amorphous SiO2 with 4.1 OH per nm², reaction O-H* + RuO4 → O-RuO3(OH)* at a full inhibitor layer of benzotriazole (bound by benzotriazole + OH* → C6H4N3* + H2O; 2.1 per nm²), 1.45 nm² cell, gas at 10 Pa | transition-state theory on r2SCAN+rVV10 (remark: not checked against measurements; one patch of a glass that a learned potential made; the product can fall back, so it assumes a further step that takes 1 s; the slab has a lower form; with estimated vibrations) | log10 of the net rate per site in s⁻¹ at 150 °C, ignoring competing reactions: -20.6 | log10 of the net rate per site in s⁻¹ at 250 °C, ignoring competing reactions: -19.0 | log10 of the net rate per site in s⁻¹ at 350 °C, ignoring competing reactions: -17.9